First-principles data

Q: What does r2SCAN+SOC give for the (10-10) surface of Hf<sub>2</sub>As (space group #189) (18.7 Å film)?
A: The average DOS within approximately ±0.2 eV of the Fermi level is 0.589 states/eV per atom.

Q: What does HISS give for the (010) surface of NiCu<sub>2</sub>Al<sub>2</sub> (space group #8) (3.5 Å film)?
A: The calculated band-gap energy is 0.0 eV.

Q: What does DFT-PBEsol give for the (11-20) surface of La<sub>2</sub>Ni<sub>3</sub>Ge (space group #187) (4.1 Å film)?
A: The E<sub>surf</sub> is 1.4 J m-2.

Task: estimate the DFT-r2SCAN result for S substituting for Cl in CsVCl6 (space group F-43m) (1 in 24).
Answer: net spin magnetisation per cell 1 μ_B and largest atomic spin magnetic moment 0.378 μ_B

Q: What does SevenNet-l3i5+D3(BJ) (machine-learned potential) give for an arsenic-on-nitrogen substitution (As<sub>N</sub>) (next to 2 Ge) in Y<sub>2</sub>ZnGeN<sub>4</sub> (space group #6) (1 in 16)?
A: The energy of substitution is -0.9 eV.

Task: estimate the HISS result for a thin film exposing the (100) face of Fr<sub>2</sub>SnI<sub>4</sub> (about 9 Å thick (on the ordered crystal's own axes), with Br for the outermost I).
Answer: calculated band-gap energy 2.1 eV

Q: What does SevenNet-l3i5 (machine-learned potential) give for Ir<sub>3</sub>RhP<sub>8</sub> (space group #1)?
A: The heat of formation is -0.7 eV atom⁻¹.

Q: What does PET-MAD-S 1.6 (machine-learned potential) give for Nb<sub>3</sub>V<sub>3</sub>C<sub>4</sub> (space group #38)?
A: The Hill-averaged shear modulus G<sub>H</sub> is 85.43 GPa, the E<sub>VRH</sub> is 232.4 GPa, the frequency of the highest optical mode at Γ in the computed cell is 627.9 cm^-1, the excess enthalpy over a mechanical mixture of P4/mbm Nb<sub>3</sub>C<sub>2</sub> and P4/mbm V<sub>3</sub>C<sub>2</sub> is 118.5 meV/atom, the Poisson's ratio ν<sub>H</sub> in the Hill approximation is 0.360 and the longitudinal sound speed in the polycrystalline material is 7.290 km s⁻¹.

Q: What does HISS give for Zr<sub>3</sub>Pt<sub>2</sub>AuAl<sub>3</sub> (space group #157)?
A: The average DOS within approximately ±0.4 eV of the Fermi level is 0.360 states/eV per atom.

Task: estimate the DFT-HSE06 result for Ga<sub>3</sub>Al<sub>3</sub>Sb<sub>2</sub>PAs<sub>3</sub> (space group #8).
Answer: minimum atomic pair distance r<sub>min</sub> 2.359 Å

Task: estimate the DFT-PBEsol result for HfTa<sub>4</sub>N<sub>4</sub> (space group #87).
Answer: average DOS within approximately ±0.4 eV of the Fermi level 0.404 states/eV per atom

Q: What does DFT-PBEsol give for a neutral C interstitial in Mn2Fe3Ga3 (space group Pmmm) (32-atom cell)?
A: The average DOS within approximately ±0.4 eV of the Fermi level is 0.745 states/eV per atom, the spin polarisation near the Fermi level is -38.76 % and the largest atomic spin magnetic moment is 2.489 μ_B.

Q: What does DFT-HSE06 give for a neutral vacant strontium site (Va<sub>Sr</sub>) in strontium copper oxychloride (space group #139) (35-atom cell)?
A: The average DOS within approximately ±0.4 eV of the Fermi level is 0.123 states/eV per atom.

Q: What does DFT-HSE06 give for Cu<sub>4</sub>ICl<sub>3</sub> (space group #215) (remark: doubtful: the pseudopotential, basis or grid may have caused an error)?
A: The calculated band-gap energy is 1.6 eV.

Q: What does v2-sregTM give for the (100) surface of ZrIr<sub>2</sub>In (space group #139) (6.4 Å film)?
A: The average DOS within approximately ±0.2 eV of the Fermi level is 0.836 states/eV per atom.

Q: What does DFT-PBEsol give for TaVRh<sub>6</sub> (space group #123)?
A: The average DOS within approximately ±0.4 eV of the Fermi level is 0.641 states/eV per atom.

Q: What does DFT-HSE06 give for IrRh<sub>2</sub> (space group #141)?
A: The calculated band-gap energy is 0.0 eV.

Task: estimate the r2SCAN+D3(BJ)-ATM result for SnSSe (space group #12) (remark: doubtful).
Answer: hole effective mass m<sub>h</sub>* harmonically averaged over directions 0.490 m0

Task: estimate the PET-OMat-S (machine-learned potential) result for a scandium-on-yttrium substitution (Sc<sub>Y</sub>) in YCu<sub>2</sub>Zn<sub>3</sub> (space group #191) (1 in 6).
Answer: energy of substitution 0.5 eV

Q: What does DFT-r2SCAN give for LaRhGe2 (space group Cmcm)?
A: The mean atomic volume is 21 Å3/atom.

Task: estimate the DFT-PBEsol result for the (0001) surface of neptunium trichloride (space group #176) (8.4 Å film).
Answer: E<sub>surf</sub> 0.3 J m-2

Q: What does DFT-PBEsol give for the (001) surface of Pb<sub>2</sub>RuBiO<sub>6</sub> (space group #14) (4.2 Å film) (remark: not the ground state)?
A: The average DOS within approximately ±0.2 eV of the Fermi level is 0.413 states/eV per atom, the spin polarisation near the Fermi level is 43.25 % and the largest atomic spin magnetic moment is 0.147 μ_B.

Task: estimate the DD-RSH-CAM result for Cs<sub>2</sub>Cu<sub>2</sub>SSe (space group #38).
Answer: calculated widest DOS gap near the Fermi level E<sub>F</sub> 4.057 eV and calculated energy gap between occupied and unoccupied states 4.057 eV

Q: What does DFT-HSE06 give for the (100) surface of Al<sub>2</sub>BP<sub>2</sub>As (space group #119) (9.1 Å film) (remark: doubtful: it includes the strain energy of another functional's geometry)?
A: The E<sub>surf</sub> is 0.8 J m-2.

Q: What does DFT-PBEsol give for the (110) surface of USeTe (space group #62) (5.5 Å film)?
A: The E<sub>surf</sub> is 0.7 J m-2.

Task: estimate the DFT-PBEsol result for W<sub>3</sub>MoC<sub>4</sub> (space group #187).
Answer: average DOS within approximately ±0.4 eV of the Fermi level 0.178 states/eV per atom

Q: What does DFT-r2SCAN give for a thin film exposing the (111) face of Cr<sub>2</sub>Pt<sub>6</sub>B (about 14 Å thick (on the ordered crystal's own axes), with V for the outermost Cr)?
A: The work function φ is 5.5 eV.

Q: What does DFT-r2SCAN give for a neutral Cs vacancy in CsCO3 (space group R-3c) (40-atom cell, from the pure elements) (remark: doubtful: the cells may be in different spin or electronic states, so their differences needn't come from the stated change)?
A: The E<sub>form</sub> is 2.7 eV.

Q: What does DFT-r2SCAN give for a lead-on-silver substitution (Pb<sub>Ag</sub>) (next to 8 Ag and 4 Ga) in Ag<sub>6</sub>GaSn (space group #123) (1 in 24) (remark: doubtful)?
A: The average DOS within approximately ±0.4 eV of the Fermi level is 0.293 states/eV per atom.

Task: estimate the DFT-HSE06 result for the (001) surface of NaHF2 (space group Pnnm) (5.2 Å film).
Answer: CBM depth below vacuum 1.1 eV

Task: estimate the DFT-r2SCAN result for a phosphorus-on-oxygen substitution (P<sub>O</sub>) (site 2 of 2) in ScInO<sub>3</sub> (space group #146) (1 in 24).
Answer: net spin magnetisation per cell 1 μ_B and largest atomic spin magnetic moment 0.439 μ_B

Task: estimate the AM05 result for the (101) surface of BaLa<sub>2</sub>Zn<sub>3</sub> (space group #123) (14.3 Å film) (remark: doubtful: it includes the strain energy of another functional's geometry).
Answer: E<sub>surf</sub> 1.1 J m-2